We ran HSE06 on Br on O's site in monoclinic HfO2 (P21/c) (on the O site with 3 Hf neighbours at a mean 2.08 Å, net spin 0 μB at charge +1 and 1 μB at charge 0) (remark: from an extrapolated curve; such values missed their lab check) and found that its relaxation energy (charge 0, from the geometry of charge +1) is 0.68 eV and its Huang Rhys factor (charge 0, from the geometry of charge +1) is 17. When interstitial Pt in alpha-quartz SiO2 (P3221) (net spin 0 μB at charge 0 and 1 μB at charge -1) is calculated with HSE06 (remark: one charge is never the lowest (negative U); such values missed their lab check), the relaxation energy (charge 0, from the geometry of charge -1) is 2.04 eV. When substitutional Se on the O site in α-alumina (R-3c) (spin-polarized, total moment 1 μB at charge state +5 and 0 μB at charge state +4) is calculated with DD-r²SCAN (remark: it has rearranged away from the named sites; an unsure charge correction; such values missed their lab check), the relaxation energy (charge +5, from the geometry of charge +4) is 1.41 eV, the Huang Rhys factor (charge +5, from the geometry of charge +4) is 35, the effective phonon energy (charge +5, along the +5/+4 configuration coordinate) is 33 meV, the relaxation energy (charge +4, from the geometry of charge +5) is 1.37 eV, the Huang Rhys factor (charge +4, from the geometry of charge +5) is 28 and the effective phonon energy (charge +4, along the +5/+4 configuration coordinate) is 41 meV. When substitutional Cl on the C site in 4H-silicon carbide (h configuration on the C sublattice, M(q = +1) = 0 μ_B, M(q = 0) = 1 μ_B) is calculated with HISS (remark: the spin is unsure; such values missed their lab check), the relaxation energy (charge +1, from the geometry of charge 0) is 0.81 eV, the Huang Rhys factor (charge +1, from the geometry of charge 0) is 14, the effective phonon energy (charge +1, along the +1/0 configuration coordinate) is 53 meV, the relaxation energy (charge 0, from the geometry of charge +1) is 0.68 eV, the Huang Rhys factor (charge 0, from the geometry of charge +1) is 12 and the effective phonon energy (charge 0, along the +1/0 configuration coordinate) is 51 meV. We ran HISS on the complex formed by a substitutional Sn dopant and a single vacancy in diamond cubic silicon (Fd-3m) (spin-polarized, total moment 1 μB at charge state +1 and 2 μB at charge state 0) (remark: it has rearranged away from the named sites; the spin is unsure; such values missed their lab check) and found that its relaxation energy (charge +1, from the geometry of charge 0) is 0.08 eV, its Huang Rhys factor (charge +1, from the geometry of charge 0) is 7.3, its effective phonon energy (charge +1, along the +1/0 configuration coordinate) is 11 meV, its relaxation energy (charge 0, from the geometry of charge +1) is 0.12 eV, its Huang Rhys factor (charge 0, from the geometry of charge +1) is 9.4 and its effective phonon energy (charge 0, along the +1/0 configuration coordinate) is 12 meV. We ran HSE06 on substitutional S on the O site in baddeleyite (zirconia) (O site with 3 Zr ligands, mean bond length 2.09 Å, net spin moment 0 μB when the charge is +6 and 1 μB when it is +5, metastable geometry at charge +5) (remark: it has rearranged away from the named sites; one charge is never the lowest (negative U); an unsure charge correction; from an extrapolated curve; such values missed their lab check) and found that its relaxation energy (charge +5, from the geometry of charge +6) is 0.77 eV and its Huang Rhys factor (charge +5, from the geometry of charge +6) is 16. When substitutional As on the N site in beta-silicon nitride (3-fold Si-coordinated N site, mean distance 1.74 Å, total magnetic moment 0 μB for q = -2 and 1 μB for q = -3) is calculated with r2SCAN (remark: it has rearranged away from the named sites; one charge is never the lowest (negative U); such values missed their lab check), the relaxation energy (charge -2, from the geometry of charge -3) is 1.02 eV, the Huang Rhys factor (charge -2, from the geometry of charge -3) is 41, the effective phonon energy (charge -2, along the -2/-3 configuration coordinate) is 21 meV, the relaxation energy (charge -3, from the geometry of charge -2) is 1.15 eV, the Huang Rhys factor (charge -3, from the geometry of charge -2) is 42 and the effective phonon energy (charge -3, along the -2/-3 configuration coordinate) is 24 meV. When the complex formed by an interstitial H atom and a native O interstitial in IGZO (P2/m) (no cation disorder, net spin moment 0 μB in charge state +1 and 1 μB in charge state 0, charge state +1 being a metastable configuration) is calculated with HISS (remark: a lower electronic state was found; one charge is never the lowest (negative U); from an extrapolated curve; such values missed their lab check), the relaxation energy (charge 0, from the geometry of charge +1) is 4.59 eV. When an interstitial W atom in hexagonal gallium nitride (spin-polarized, total moment 0 μB at charge state +4 and 1 μB at charge state +3, not the lowest-energy structure but a metastable one at charge state +4) is calculated with r2SCAN (remark: such values missed their lab check), the relaxation energy (charge +4, from the geometry of charge +3) is 0.60 eV, the Huang Rhys factor (charge +4, from the geometry of charge +3) is 20, the effective phonon energy (charge +4, along the +4/+3 configuration coordinate) is 25 meV, the relaxation energy (charge +3, from the geometry of charge +4) is 0.61 eV, the Huang Rhys factor (charge +3, from the geometry of charge +4) is 22 and the effective phonon energy (charge +3, along the +4/+3 configuration coordinate) is 22 meV.